{"formula": "Cr2Ni13", "sg": "P-1", "case": "neutral Ni vacancy (site 7 of 7), Ni-rich limit, 30-atom supercell", "xc": "LDA", "remark": "doubtful: it includes the strain energy of another functional's geometry", "formation energy [eV]": 2.26}
{"formula": "Mg12PtIn3", "sg": "P4/mmm", "case": "neutral Pt interstitial, 32-atom supercell, elemental reference states", "xc": "vdW-DF2", "remark": "doubtful: it includes the strain energy of another functional's geometry", "formation energy [eV]": -0.47}
{"formula": "LaAu4Ga3", "sg": "P4/mmm", "case": "neutral Au interstitial, 32-atom supercell, elemental reference states", "xc": "HSE06", "remark": "doubtful: it includes the strain energy of another functional's geometry", "formation energy [eV]": -0.03}
{"formula": "Au3Ag7Sn", "sg": "P3m1", "case": "neutral Ag vacancy (next to 7 Ag, 2 Au and 2 Sn), 33-atom supercell, elemental reference states", "xc": "r²SCAN+SOC", "remark": "doubtful: it includes the strain energy of another functional's geometry", "formation energy [eV]": 0.44}
{"formula": "Fr2AsOF5", "sg": "I4mm", "case": "neutral Fr vacancy, 36-atom supercell, elemental reference states", "xc": "r2SCAN", "formation energy [eV]": 5.51}
{"formula": "AgAl", "sg": "P21/m", "case": "neutral Al-on-Ag antisite defect (site 1 of 2), Ag-rich limit, 32-atom supercell", "xc": "r²SCAN+rVV10", "remark": "doubtful: it includes the strain energy of another functional's geometry", "formation energy [eV]": 0.40}
{"formula": "Y4GaTeSe2", "sg": "P2/m", "case": "neutral Ga-on-Se antisite (site 2 of 2), 32-atom cell, from the pure elements", "xc": "r²SCAN+SOC", "formation energy [eV]": 2.85}
{"formula": "Zr3TaC2N2", "sg": "R-3m", "case": "neutral C vacancy, 32-atom supercell, elemental reference states", "xc": "HSE06", "remark": "doubtful: it includes the strain energy of another functional's geometry", "formation energy [eV]": 1.24}